Simulation summary

crystal, space group, theory, result
Ca2NiSbO6, P21/m, r²SCAN+U, average Ca Bader charge 1.61 e; average Ni Bader charge 1.47 e; average Sb Bader charge 3.06 e; average O Bader charge -1.29 e
SrMg3In4, P4/mmm, r²SCAN, average Sr Bader charge 1.23 e; average Mg Bader charge 1.35 e; average In Bader charge -1.32 e
C25H24AgN8O3P, P1, r²SCAN+rVV10, average Ag Bader charge 0.49 e; average C Bader charge 0.14 e; average P Bader charge 1.85 e; average O Bader charge -0.59 e; average N Bader charge -0.79 e; average H Bader charge 0.10 e
LaGdOs2P2O2, P4mm, r²SCAN, average La Bader charge 2.01 e; average Gd Bader charge 2.05 e; average Os Bader charge -0.25 e; average P Bader charge -0.43 e; average O Bader charge -1.36 e